[r2SCAN] calcium plumbate (space group No. 55): conduction-band effective mass = 0.41 mₑ
[r2SCAN] Hf4CoP (space group No. 124): imaginary part of the interband dielectric function at 3 eV = 16, imaginary part of the interband dielectric function at 5 eV = 9.6